Calculated properties

Co at the Σ11 [1-10] symmetric tilt grain boundary with (113) boundary plane in fcc Cu, occupying Cu lattice sites, 1.18 solutes per nm² | DFT-LDA (remark: the solute's site lies off the boundary plane) | magnetic moment of the Co solute 1.08 μB
amorphous InGaZnO4, O atom (bonded to 2 In and 1 Zn at 1.92 to 2.07 Å), defect-free, quenched sample 8 | r2SCAN with semicore states (remark: such values missed their lab check; a learned potential made the glass) | quadrupole coupling C_Q of ¹⁷O 5.10 MHz
a free-standing (110) film of 6 cation layers cut from tetragonal (P42/nmc) HfO2, indexed on a 3.6 × 3.6 × 5.2 Å cell, with 1 × (O added as a peroxide) on each face per 26 Å² cell | one-shot HSE06 on r2SCAN+rVV10 orbitals and geometries (remark: not checked against measurements; it may have no barrier to the lower form; only metastable) | surface energy (mean of both faces, relative to the crystal and free O2 at 0 K) 1.89 J/m² | energy relative to the bulk monoclinic (P21/c) phase and free O2 at 0 K 667.9 meV per cation
amorphous Al<sub>2</sub>O<sub>3</sub> surface bearing 7.2 OH groups per nm², bis(ethylcyclopentadienyl)ruthenium adsorbed on a full inhibitor layer of (dimethylamino)trimethylsilane (bound by SiMe3(NMe2) + H* → SiC3H9* + C2H7N; 2.7 per nm²), lateral cell area 1.11 nm², under 10 Pa of gas | transition-state theory on optB88-vdW//r2SCAN+rVV10 (remark: not checked against measurements; one patch of a glass that a learned potential made; the slab has a lower form; with estimated vibrations) | log10 of the equilibrium fractional coverage by the intact molecule, ignoring reactions (250 °C) -5.0
the gas-phase dissociation Et2S2⁺ → CH3CH2SSCH2⁺ (rearranged) + CH3, parent molecule: diethyl disulfide | ωB97M-V//ωB97X-D3(BJ) (remark: not checked against measurements) | dissociation energy at 0 K 2.39 eV
isolated neutral Mn–As atom pair, pair energy minus the sum of the isolated-atom energies, lowest state found | scalar-relativistic CCSD(T) (remark: not checked against measurements) | interaction energy (0.4 Å apart) 2656.9 eV | interaction energy (0.45 Å apart) 1839.9 eV | interaction energy (0.5 Å apart) 1314.2 eV | interaction energy (0.6 Å apart) 732.6 eV | interaction energy (0.7 Å apart) 443.8 eV | interaction energy (0.8 Å apart) 275.3 eV
baddeleyite (ZrO<sub>2</sub>), substitutional iridium on the zirconium site (Ir<sub>Zr</sub>) | DD-RSH-CAM | zero phonon line (electron capture at charge 0) 3.17 eV | relaxation energy (electron capture at charge 0) 0.89 eV | mean phonon energy (electron capture at charge 0) 77 meV | lower bound on the Huang Rhys factor (electron capture at charge 0) 11.5 | classical barrier to nonradiative capture (electron capture at charge 0) 1.47 eV | emission peak if radiative (electron capture at charge 0) 2.28 eV
rhombohedral AlF<sub>3</sub>, substitutional molybdenum on the aluminum site (Mo<sub>Al</sub>) | DD-RSH-CAM | emission width at 300 K (electron capture at charge +1) 0.94 eV
a-In-Zn-O (cation ratio In:Zn = 2:1), O atom (bonded to 3 In and 1 Zn at 1.94 to 2.42 Å), undefected host, quenched structure no. 1 | LAK on r2SCAN geometries (remark: such values missed their lab check; a learned potential made the glass) | quadrupole coupling C_Q of ¹⁷O -2.77 MHz
ZrO<sub>2</sub>:(In,Nb) in the polar Pca2₁ phase, on 3.12% and 3.12% of cation sites respectively, 0 GPa, one Zr<sub>30</sub>InNbO<sub>64</sub> quasirandom supercell, lowest of the unconstrained ferroelectric switching paths found, 32 formula units | r2SCAN meta-GGA (remark: not checked against measurements) | switching barrier 35.6 meV per formula unit
rutile GeO2 (P42/mnm), S on O's site, neutral, 1e20 defects/cm³ | HSE06 (partly with r2SCAN force constants) + T-matrix and Boltzmann transport (remark: the same calculation in r2SCAN missed its lab check) | mean phonon-defect scattering rate from the force-constant change alone (1.5 THz) 0.58 ns⁻¹ | mean phonon-defect scattering rate from the force-constant change alone (2 THz) 2.0 ns⁻¹ | mean phonon-defect scattering rate from the force-constant change alone (3 THz) 20 ns⁻¹ | mean phonon-defect scattering rate from the force-constant change alone (4 THz) 77 ns⁻¹ | mean phonon-defect scattering rate from the force-constant change alone (6 THz) 80 ns⁻¹ | mean phonon-defect scattering rate from the force-constant change alone (8 THz) 67 ns⁻¹
CH<sub>3</sub>N(CH)N* dissociation into CH<sub>3</sub>NN* and CH* on Pt(111) | r2SCAN+rVV10//rev-vdW-DF2 (remark: not checked against measurements) | reaction energy (each species adsorbed separately) -0.93 eV